DFT results

## unsupported 5-cation-layer Hf₀.₅Zr₀.₅O₂ (111) slab cleaved from the monoclinic P21/c phase, alternating Hf and Zr planes, -1.5% biaxial strain, clean surfaces
r2SCAN+rVV10 results
remark: not checked against measurements
surface energy σ (mean of both faces, relative to the equally strained crystal): 1.59 J/m2
total energy referenced to the zero-strain bulk monoclinic phase (space group P21/c): 489.7 meV per cation
bulk energy difference ΔE (equally strained parent crystal minus unstrained monoclinic P21/c): 16.5 meV per cation
unsigned vacuum potential jump ΔV_vac between opposite faces: 0.03 eV

## unsupported 6-cation-layer ZrO₂ (010) slab cleaved from the monoclinic P21/c phase, bare 2×1 slab
r2SCAN+rVV10 results
remark: not checked against measurements
surface energy σ (mean of both faces): 1.60 J/m2
energy above the bulk monoclinic (P21/c) polymorph: 446.5 meV per cation
unsigned vacuum potential jump ΔV_vac between opposite faces: 0.00 eV